Crystal, Space group, System, Theory, Remark, Result
RhIrB2O6, R-3, "Pb substituting for Ir, 1 in 4", MS0, doubtful: it includes the strain energy of another functional's geometry, substitution energy E_sub -0.2 eV
Ni5Pd2Pt2(001) slab, C2/m, 11.0 Å slab, AM05, -, magnetic moment per atom 0.6 Bohr magnetons per atom
Ga2Te5, C2/m, "sheet, 1-layer-thick film", rVV10, -, E_f -0.1 eV atom⁻¹
As5In7Sb2, Immm, "neutral point defect As_{i}, 28 atoms/cell", HSE, -, D(E) averaged from about 0.4 eV below to about 0.4 eV above E_F 0.289 states/eV per atom
RuSi3Sr, I4mm, "point defect As_{Si} (4-fold site), 1 out of 27", GGA-PBEsol, -, D(E) averaged from about 0.4 eV below to about 0.4 eV above E_F 0.488 states/eV per atom
Cd2Se5Zn3(100) slab, I-4m2, 8.2 Å slab, HSE, -, ionization energy 6.2 eV
AgAuSn(110) slab, F-43m, 13.6 Å slab, rVV10, -, work function Φ 4.6 eV
cristobalite O2Si, P4_12_12, "point defect Pd_{Si}, 1 out of 8", r²SCAN, -, net spin magnetization integrated over the cell 2 Bohr magnetons; largest local magnetic moment (spin contribution) 0.720 Bohr magnetons